First-principles data

## Y₂Co₁₂P₇ in P6̄, Sc_Y center (15-fold site), substituted fraction x = 1/4
r2SCAN meta-GGA results
mean dopant–neighbour distance over the 15 closest atoms: 2.864 angstrom